compound	space group	system	functional	result
hexagonal HfK2H6	P-62m, no. 189	Na replacing K	r2SCAN with HSE06 band edges	(+1/0) donor level above the valence band 1.05 eV; donor ionization energy (+1/0) 3.83 eV
tetragonal Al3CuPt4	I4/mmm, no. 139	-	r²SCAN	main component V_zz of the EFG tensor at Pt 12.5 ×10²¹ V/m²; EFG asymmetry (Pt) 0.54
tetragonal SnZn2Ir4Zr	P4/mmm, no. 123	Mössbauer signal from 193Ir nuclei	r²SCAN	iridium quadrupole splitting Δ 2.35 mm/s; main component V_zz of the EFG tensor at Ir 15.2 ×10²¹ V/m²; EFG asymmetry (Ir) 0.11
orthorhombic iodine oxide trifluoride	P2_12_12_1, no. 19	electrons as charge carriers	HSE06 with spin–orbit coupling	maximum S²σ/τ at 900 K 16 ×10¹⁰ W/(m K² s)